GaAs (F-43m) with Si on 1.56% of the Ga sites (3.4×10²⁰ cm⁻³), periodic array of neutral dopants, at the undoped r2SCAN lattice, no spin-orbit coupling
functional: DFT-r2SCAN
remark: the same calculation in HSE06 missed its lab check
theoretical change in the gap between the host-like VBM and CBM on doping: -0.034 eV

alpha-germanium, Ru_Ge center, neutral, 1e20 defects/cm³
functional: r²SCAN + T-matrix and Boltzmann transport
remark: this method missed its lab check
lattice contribution to the thermal conductivity at 200 K: 72.7 W/m·K
lattice contribution to the thermal conductivity at 400 K: 37.1 W/m·K
lattice contribution to the thermal conductivity at 600 K: 24.8 W/m·K

6-atom palladium nucleus on α-cristobalite SiO2(101) bearing 4.9 single (non-geminal) silanols per nm², lowest form found, unreacted with the surface
functional: r²SCAN+rVV10
remark: this method missed its lab check; may include a change of the surface itself; rests on an intact structure that is metastable against reacting with the surface
E_frag (3 + 3 atoms, fragments adsorbed): 3.12 eV

aminated (001) surface of monoclinic HfO2, with 3.8 bridging NH2 and 3.8 bridging OH per nm², etch step *Hf + *OH + HF(g) → *Hf-F + H2O(g) (HF turning OH into H2O), 1.06 nm² cell
functional: HSE06-D3(BJ)//r²SCAN+rVV10
remark: not checked against measurements; other bonds change too; the surface is metastable, as it has a lower form
reverse barrier height referenced to the adsorbed products: 0.32 eV
overall activation barrier including product desorption (maximum energy increase from any state to a subsequent one): 0.35 eV

(2×1)-reconstructed Si(100) surface with each dimer capped by one NH2 and one H and all NH2 on the same side of the row, band of the antisymmetric N-H stretch of weakly hydrogen-bonded NH2 bonded to Si (one mode per cell) at the reacting site after the step N-H* + SiMe3(NMe2) → N-SiMe3* + HNMe2, 1.2 nm² cell
functional: r²SCAN+rVV10
remark: the product may have lower forms
average length of the stretching bonds: 1.013 Å
Cartesian interatomic force constant along the bond: 41.4 eV/Å²
hydrogen-to-carbon distance in the hydrogen bond: 2.49 Å

loss of one F atom from adsorbed Al(C2H5)3F to the Al/Ir-terminated IrAl(110) surface, leaving Al(C2H5)3* and F*
functional: RPBE//rev-vdW-DF2
remark: a bond is so stretched that an adsorbate may be little more than its pieces
forward activation barrier from the adsorbed reactant: 1.15 eV

Nb2N [P-31m], interstitial Ru
functional: DFT-r2SCAN
remark: not checked against measurements; a lower, disordered structure isn't counted
solution energy of Ru relative to bulk Ru: 5.89 eV

4H-carborundum, N_i center, 4H polytype, neutral, 1 unpaired electron, 1e20 defects/cm³, averaged over directions
functional: HSE06 (partly with r²SCAN force constants) + T-matrix and Boltzmann transport
remark: the same calculation in r2SCAN missed its lab check; leaves out scattering by the defect's spin or reorientation; from a small supercell, whose images affect the defect strongly
κ_L (300 K, boundary MFP 20 nm): 26.3 W/m·K
κ_L (300 K, boundary MFP 100 nm): 57.9 W/m·K
κ_L (300 K, boundary MFP 1000 nm): 113 W/m·K